rev-vdW-DF2 run on CH2 adsorbed on Ru(0001) precovered with 2.9 CH2CHCH2 per nm², 1.02 nm² cell finished: shortest bond from adsorbate C to surface Ru = 2.06 Å, shortest bond from adsorbate H to surface Ru = 1.84 Å, longest C-H bond length within the adsorbate = 1.20 Å